Computed values

Formula	Case	Theory	Remark	Ionization potential [eV]
ordered TlCl0.5I0.5	2D form	HSE06@PBE	doubtful	5.5
aluminum chloride	2D form, -2% biaxial strain in its plane	DFT-r2SCAN	-	8.2
zinc chloride	2D form	WC	-	7.8
Sn2SiGeSe8	2D form, +2.4% biaxial strain in its plane	PW91	-	6.0
molybdenum diselenide	2D form	AM05	-	5.4
ordered W0.5Mo0.5Se2	2D form, on the lattice of WMoS4	PBE0@PBE	-	5.6
NbBiSn2O6	2D form, +3.2% biaxial strain in its plane	DFT-PBEsol	-	5.5
InS	sheet, -2.4% uniaxial strain along a shortest lattice vector	AM05	-	6.4
Sb4S3SeTe2	2D form, +4% uniaxial strain along a shortest lattice vector, other dimensions held	DFT (LDA)	doubtful	5.4
CdSnS2	2D form, on the lattice of SnCdSe2	HSE06@PBE	doubtful	6.3
HfSSe	2D form	DFT-PBEsol	-	5.7
indium oxychloride	2D form	optB88-vdW	-	7.9
ordered GaSe0.5S0.5	2D form, +1% uniaxial strain along a shortest lattice vector	PW91	doubtful	5.9
cadmium iodide	2D form, +2% biaxial strain in its plane	HSE06@PBE	-	7.0
Ge2PBr	2D form, -1% biaxial strain in its plane	DFT (LDA)	-	5.6
GeSb2SeTe3	sheet	PBE0@PBE	doubtful	5.5
SnSb2S2Te2	2D form	HSE06@PBE	doubtful: the k-points may have missed a band edge, or a crossing of bands	5.2
ordered In0.5Ga0.5Te	2D form	DFT-PBEsol	doubtful	5.4
GeBiSbTe4	2D form	DFT-PBEsol	doubtful	4.7
Sb2S3	sheet, -1.6% uniaxial strain along a shortest lattice vector	DFT-PBE	-	5.8
SnSSe	2D form, on the lattice of TiSSe	DFT-PBE	doubtful	5.2
tin monosulfide	2D form	DFT-r2SCAN	-	5.0
Pt3SSe5	2D form, on the lattice of Sn3SSe5	DFT-PBEsol	doubtful	5.9
SnS2	sheet, +3% biaxial strain in its plane	DFT (LDA)	-	7.1
SnBa2GeS4	2D form	DFT-PBE	doubtful	2.7
Zn2NI	2D form	PBE0@PBE	doubtful	5.8
tin diselenide	2D form	optB88-vdW	-	6.2
ordered In0.5Ga0.5S	2D form	DFT-PBE	doubtful	6.5
InGaSSe	sheet, +1.5% biaxial strain in its plane	r2SCAN+D4	doubtful	6.3
NiRuBr6	2D form, on the lattice of RuNiCl6	DFT-PBEsol	-	5.6
magnesium chloride	2D form	AM05	-	8.2
palladium selenite	2D form, -1.5% biaxial strain in its plane	DFT-PBEsol	-	5.2